{"compound": "bare anatase TiO2(101)", "system": "surface Ti atom (bonded to 5 O, and to F of the adsorbate; 0.8 Å below the adsorbate-free surface's top heavy atom) beside intact adsorbed HF, coverage 0.86 per nm²", "method": "r²SCAN ΔSCF on r²SCAN+rVV10 geometries", "remark": "its lab check passed, but had no case like this; its calibration, in a metal, may not carry over; less sure for a transition metal in a compound", "Ti 2p3/2 binding energy (referenced to the vacuum level of the adsorbate-free surface, calibrated to one measured line) [eV]": 463.43}
{"compound": "TiN(001)/monoclinic HfO2(010)/TiN(001) capacitor", "system": "Ti atom (bonded to 5 N at 1.97 to 2.12 Å and 1 F at 2.37 Å; bonded to the added F; 2.2 Å into the electrode from the electrode's outer plane) at interstitial F (2.3 Å into the electrode from the electrode's outer plane) in a stack", "method": "PBEsol ΔSCF on r²SCAN geometries", "remark": "atoms' shifts narrowly missed their lab check; one small model of the interface; the stack has a lower, rebuilt form; includes a wider rearrangement of the stack; atoms move off their sites", "Fermi-level-referenced Ti 2p3/2 binding energy (calibrated with one measured line) [eV]": 455.20, "Ti 2p BE shift vs. the mean BE inside the defect-free electrode [eV]": -0.32, "initial-state contribution to the Ti 2p core-level shift relative to the mean line position inside the electrode without the defect [eV]": -0.39, "final-state (FS) part of the titanium 2p photoemission shift from the average line inside the electrode before the defect is introduced [eV]": 0.07}
{"compound": "bare C54-TiSi2(001)", "system": "surface Ti atom (bonded to 8 Si, and to F of the adsorbate; level with the adsorbate-free surface's top heavy atom) beside intact adsorbed CH3F, coverage 0.64 per nm²", "method": "r²SCAN ΔSCF on r²SCAN+rVV10 geometries", "remark": "its lab check passed, but had no case like this; the thin slab distorts; the surface is metastable, as it has a lower form; its calibration, in a metal, may not carry over", "Ti 2p3/2 core-level binding energy relative to E_F (calibrated against one experimental peak) [eV]": 453.99}
{"compound": "clean (100)-oriented TiN surface", "system": "surface Ti atom (bonded to H and 5 N, and to Si of the adsorbate; 0.1 Å below the adsorbate-free surface's top heavy atom) beside intact adsorbed SiH3, coverage 0.86 per nm²", "method": "r²SCAN ΔSCF on r²SCAN+rVV10 geometries", "remark": "its lab check passed, but had no case like this; its calibration, in a metal, may not carry over", "Ti 2p3/2 core-level binding energy relative to E_F (calibrated against one experimental peak) [eV]": 454.87}